Calculated properties

ZnCdGe2As4 [I-4, tetragonal]
functional: r2SCAN
highest zone-centre vibration of the computed cell: 270.8 cm⁻¹
energy of mixing from CdGeAs2 and ZnGeAs2 in the I-42d structure: 10.51 meV/atom

InGaPAs [Pmc21, orthorhombic]
functional: PBEsol
highest zone-centre vibration of the computed cell: 354.9 cm⁻¹

In3AlP4 [Amm2, orthorhombic]
functional: PBE
highest zone-centre vibration of the computed cell: 379.2 cm⁻¹

NaLiBi2O6 [R32, rhombohedral]
functional: PBEsol
highest zone-centre vibration of the computed cell: 637.1 cm⁻¹

NaBaBi [P-62m, hexagonal]
functional: SevenNet-l3i5 (machine-learned potential)
highest zone-centre vibration of the computed cell: 133.9 cm⁻¹

Na9SbP2 [Immm, orthorhombic]
functional: PBEsol
highest zone-centre vibration of the computed cell: 235.2 cm⁻¹

chalcopyrite AgAlSe2 [I-42d]
functional: MACE-MPA-0 (machine-learned potential)
highest zone-centre vibration of the computed cell: 342.5 cm⁻¹

tantalum tetratelluride [P4/mcc, tetragonal]
functional: PBEsol
highest zone-centre vibration of the computed cell: 182.6 cm⁻¹